Calculated properties

interfacial Ge dangling bond (Si₂Ge back-bonds) at SiO2 on unstrained Si0.75Ge0.25(001), 0.9 Å into the Si0.75Ge0.25 from interface 1, total charge 0, reaction: Ge• + HF → Ge-F + H by r²SCAN+rVV10 (remark: one path at one site in one model; the released atom ends up bonded, not free; the products have a lower arrangement; not checked against measurements) → final-state energy relative to the isolated neutral dangling bond and gas-phase HF 0.04 eV
SiO2 on Si(001) (model 2), Si dangling bond (backed by three Si, a model of the Pb1 centre) near the interface, 1.1 Å into the Si from interface 2, total charge 0, reaction: Si• + HF → Si-F + H by r²SCAN+rVV10 (remark: one path at one site in one model; the released atom ends up bonded, not free; an end point may not be fully relaxed; the products have a lower arrangement; not checked against measurements) → final-state energy relative to the isolated neutral dangling bond and gas-phase HF -0.48 eV